Calculated properties

In3GaP2As2 (space group Pmm2, No. 25) was studied in GW (G0W0 from PBE), where its calculated bandgap equals 0.70 eV.
BVCSn (space group P3m1, No. 156) was studied in PET-OMat-S (machine-learned potential), where its K0 equals 90 GPa.